First-principles data

amorphous In-Zn-O with In:Zn = 2:1, O atom (bonded to 4 In; 2.32 Å from the defect) at an O vacancy (charge +2; the missing O was bonded to 3 In and 1 Zn; nearest metals In at 2.3 Å, Zn at 2.4 Å, In at 2.7 Å, In at 2.8 Å and In at 3.0 Å) by HSE06 on r2SCAN geometries (remark: such values missed their lab check; a learned potential made the glass; includes a lasting rearrangement of the glass) => oxygen-17 quadrupolar coupling C_Q -2.28 MHz
amorphous In-Zn-O with In:Zn = 5:1, O atom (bonded to 1 In and 3 Zn; 3.23 Å from the defect) at interstitial H (charge +1; as a hydroxyl; nearest metals Zn at 2.4 Å, In at 2.7 Å, In at 2.8 Å, In at 3.0 Å and In at 3.5 Å) by r2SCAN (remark: such values missed their lab check; a learned potential made the glass) => oxygen-17 quadrupolar coupling C_Q -2.21 MHz, asymmetry parameter of the nuclear quadrupole interaction 0.01